Simulation summary

Task: estimate the r2SCAN+U shifted to the HSE06 gap result for CoCr(BO3)2 [#148].
Answer: onset of direct absorption at 1 per μm 3.73 eV, calculated onset above band gap 0.17 eV, onset of direct absorption at 10 per μm 4.03 eV, direct absorption at 589 nm 0.00 per μm and efficiency of an ideal solar cell 0.5 μm thick by direct absorption 0.5 %

Q: What does r2SCAN shifted to the HSE06 gap give for CaHgSiO4·H2O [Cc]?
A: The onset of direct absorption at 1 per μm is 4.23 eV, the calculated onset above band gap is 0.44 eV, the onset of direct absorption at 10 per μm is 5.04 eV, the direct absorption at 589 nm is 0.00 per μm and the efficiency of an ideal solar cell 0.5 μm thick by direct absorption is 0.0 %.

Task: estimate the r2SCAN+rVV10 shifted to the HSE06 gap result for CsCaIrCl6 [#149].
Answer: onset of direct absorption at 1 per μm 3.91 eV, calculated onset above band gap 0.06 eV, onset of direct absorption at 10 per μm 5.66 eV, direct absorption at 589 nm 0.00 per μm and efficiency of an ideal solar cell 0.5 μm thick by direct absorption 0.1 %

Task: estimate the r2SCAN shifted to the HSE06 gap + SOC result for LiCaPaF8 [#82].
Answer: onset of direct absorption at 1 per μm 6.12 eV, calculated onset above band gap 0.01 eV, onset of direct absorption at 10 per μm 6.67 eV, direct absorption at 589 nm 0.00 per μm and efficiency of an ideal solar cell 0.5 μm thick by direct absorption 0.0 %